Compound, Space group, System, Theory, Density of electronic states g(E) within roughly 0.4 eV on either side of the Fermi level [states/eV per atom], Spin polarization near EF [%], net spin magnetisation per cell [μB], Largest atomic spin magnetic moment [μB]
manganese cobalt germanide (MnCoGe), "P6_3/mmc, no. 194", "Ru_Co defect, 1/12 substitution", optPBE-vdW, 0.783, -10.59, 34.66, 2.515